Computed values

crystal	space group	case	functional	remark	result
Cu2BaTe2	#164	-	BEEF-vdW	without LO-TO splitting	highest-frequency Γ mode without LO–TO splitting 129 cm⁻¹
Ga3BP4	#160	-	LDA	-	me* 0.26 m_e
ordered Si0.5Ge0.25Sn0.25	#8	-1.5% uniaxial strain along [010], other dimensions held	r²SCAN	-	lowest zone-center optical phonon frequency (negative if imaginary) 25.77 cm⁻¹
CsNaS2	Imm2	-	GAM	-	heat of formation -0.70 eV atom⁻¹
In4Ga2AlAsSb6	Cm	-	HSE06	-	computed band gap 0.47 eV
NiFeZr4	#123	-	PET-OMat-S (machine-learned potential)	without LO-TO splitting	highest-frequency Γ mode without LO–TO splitting 216 cm⁻¹
AlAgNiZr	#187	-	SevenNet-0 (machine-learned potential)	-	bulk modulus 141 GPa
Ga2SrB2N	#139	-	HSE06	-	electronic density of states near the Fermi level (within about 0.2 eV) 0.171 states/eV per atom
W2MoTa	#225	on the lattice of TaNbW2	GGA-PBEsol	-	room-temperature resistivity 5.6 μΩ cm
PtZrGe	#186	-	TM	-	heat of formation -1.00 eV atom⁻¹
RuTi2Zr	#123	-	HISS	-	electronic density of states near the Fermi level (within about 0.2 eV) 0.740 states/eV per atom; mean Fermi velocity ⟨vF⟩ 3.620 10⁵ m/s
Y2CrN3	C2/m	-	GGA-PBEsol	-	max. Γ phonon freq. (computed cell) 687.7 cm⁻¹; maximum spin magnetic moment on a single atom 2.470 μB
BaAs2P	#12	-	GGA-PBEsol	-	lowest zone-center optical phonon frequency (negative if imaginary) 52.86 cm⁻¹
B2 RuTi	#221	+4.5% shear strain between [001] and [110]	r²SCAN	-	mean nearest-neighbour distance 2.599 Å; min. Ti–1NN distance 2.599 Å; longest Ti–X distance (X = first-shell neighbor) 2.712 Å
AlGa2BSb4	#156	-	GGA-PBEsol	-	atomic volume 25.9 Å³ per atom
Al2CTe	#122	-	WC	-	reciprocal of the direction-averaged inverse hole effective mass 0.407 m_e